{"formula": "gaseous TiCl2Br⁺", "case": "singlet, cation of: bromodichlorotitanium", "xc": "ωB97X-D3(BJ)", "Hirshfeld charge on the Ti atom [e]": 0.76, "Hirshfeld charge on each Cl atom [e]": 0.06, "Hirshfeld charge on the Br atom [e]": 0.13}
{"formula": "gaseous TiClBr3", "case": "name: tribromochlorotitanium", "xc": "ωB97X-D3(BJ)", "Hirshfeld charge on the Ti atom [e]": 0.33, "Hirshfeld charge on the Cl atom [e]": -0.10, "Hirshfeld charge on each Br atom [e]": -0.07}
{"formula": "gaseous Ti(OMe)3", "case": "name: trimethoxotitanium", "xc": "ωB97X-D3(BJ)", "Hirshfeld charge on the Ti atom [e]": 0.59, "Hirshfeld charge on each methoxo ligand [e]": -0.20, "Hirshfeld spin population on the Ti atom": 0.98, "Hirshfeld spin population on each methoxo ligand": 0.01}
{"formula": "gaseous TiCl(NH2)", "case": "name: amidochlorotitanium", "xc": "ωB97X-D3(BJ)", "Hirshfeld charge on the Ti atom [e]": 0.47, "Hirshfeld charge on the Cl atom [e]": -0.28, "Hirshfeld charge on the amido ligand [e]": -0.19, "Hirshfeld spin population on the Ti atom": 1.96, "Hirshfeld spin population on the Cl atom": 0.02, "Hirshfeld spin population on the amido ligand": 0.02}
{"formula": "gaseous Ti(MeCp)F3", "case": "name: trifluoro(methylcyclopentadienyl)titanium", "xc": "ωB97X-D3(BJ)", "Hirshfeld charge on the Ti atom [e]": 0.58, "Hirshfeld charge on the methylcyclopentadienyl ligand [e]": 0.15, "Hirshfeld charge on each F atom [e]": -0.25}
{"formula": "gaseous TiCp(OH)2⁻", "case": "triplet, anion of: (cyclopentadienyl)dihydroxotitanium", "xc": "ωB97X-D3(BJ)", "remark": "a ground state's spin is unsure", "Hirshfeld charge on the Ti atom [e]": 0.18, "Hirshfeld charge on the cyclopentadienyl ligand [e]": -0.41, "Hirshfeld charge on each hydroxo ligand [e]": -0.38, "Hirshfeld spin population on the Ti atom": 1.68, "Hirshfeld spin population on the cyclopentadienyl ligand": 0.23, "Hirshfeld spin population on each hydroxo ligand": 0.04}
{"formula": "gaseous TiOCl⁺", "case": "singlet, cation of: chlorooxotitanium", "xc": "ωB97X-D3(BJ)", "Hirshfeld charge on the Ti atom [e]": 1.21, "Hirshfeld charge on the O atom [e]": -0.22, "Hirshfeld charge on the Cl atom [e]": 0.01}
{"formula": "gaseous TiCl3(NSi2H6)⁺", "case": "doublet, cation of: trichloro(disilylamido)titanium", "xc": "ωB97X-D3(BJ)", "remark": "the ion is at best metastable", "Hirshfeld charge on the Ti atom [e]": 0.52, "Hirshfeld charge on each Cl atom [e]": -0.01, "Hirshfeld charge on the disilylamido ligand [e]": 0.52, "Hirshfeld spin population on the Ti atom": 0.01, "lowest Hirshfeld spin population on one Cl atom": 0.00, "highest Hirshfeld spin population on one Cl atom": 0.04}
{"formula": "gaseous Ti(OMe)4", "case": "name: tetramethoxotitanium", "xc": "ωB97X-D3(BJ)", "Hirshfeld charge on the Ti atom [e]": 0.67, "Hirshfeld charge on each methoxo ligand [e]": -0.17}
{"formula": "gaseous TiCl(NH2)2", "case": "name: diamidochlorotitanium", "xc": "ωB97X-D3(BJ)", "Hirshfeld charge on the Ti atom [e]": 0.52, "Hirshfeld charge on the Cl atom [e]": -0.24, "Hirshfeld charge on each amido ligand [e]": -0.14, "Hirshfeld spin population on the Ti atom": 0.99, "Hirshfeld spin population on the Cl atom": 0.01, "Hirshfeld spin population on each amido ligand": 0.00}
{"formula": "gaseous TiBr2⁻", "case": "quartet, anion of: titanium dibromide", "xc": "ωB97X-D3(BJ)", "remark": "a ground state's spin is unsure", "Hirshfeld charge on the Ti atom [e]": -0.11, "Hirshfeld charge on each Br atom [e]": -0.45, "Hirshfeld spin population on the Ti atom": 2.86, "Hirshfeld spin population on each Br atom": 0.07}
{"formula": "gaseous Ti(NMe2)4⁺", "case": "doublet, cation of: tetrakis(dimethylamido)titanium (TDMAT)", "xc": "ωB97X-D3(BJ)", "Hirshfeld charge on the Ti atom [e]": 0.52, "least positive Hirshfeld charge on one dimethylamido ligand [e]": 0.03, "most positive Hirshfeld charge on one dimethylamido ligand [e]": 0.39, "Hirshfeld spin population on the Ti atom": -0.03, "lowest Hirshfeld spin population on one dimethylamido ligand": 0.02, "highest Hirshfeld spin population on one dimethylamido ligand": 0.93}